DFT results

Calculations on an Al-on-Ga substitution adjacent to a Fe-on-Ga substitution in monoclinic Ga2O3 (charge 0, spin 5/2, on the Ga site with 6 O at a mean 2.00 Å and the Ga site with 6 O at a mean 2.00 Å, about C1 symmetry, nucleus: Fe with 6 O at 1.96 to 2.14 Å, part of the defect and with the most spin) with DD-PBE0 on HSE06 geometries (remark: transition-metal guests' couplings missed their lab check; the orbital term is left out, and may be large) yield a ⁵⁷Fe isotropic HFC constant of -21.0 MHz and an iron-57 axial hyperfine constant (A∥ − A_iso)/2 of 0.09 MHz.